Computed values

r²SCAN predicts that ordered CdS0.25Se0.25Te0.5 (R-3m, #166) (at p = 1.5 GPa) has a lattice parameter a of 4.082 angstrom, a c lattice constant of 40.33 angstrom, a ρ of 6.984 g/cm3, an avg. NN distance rNN of 2.856 angstrom and an average Cd-site bond length (6 nearest neighbors) of 2.897 angstrom.